Computed values

## amorphous Ga-Zn-O with Ga:Zn = 1:1, Ga atom (bonded to 4 O; 2.56 Å from the defect) at interstitial H (charge +1; as a hydroxyl; nearest metals Ga at 2.4 Å, Ga at 2.6 Å, Zn at 2.6 Å, Zn at 2.6 Å and Zn at 2.6 Å)
LAK on r²SCAN geometries results
remark: such values missed their lab check; a learned potential made the glass; includes a lasting rearrangement of the glass
gallium-71 quadrupolar coupling C_Q: 25.8 MHz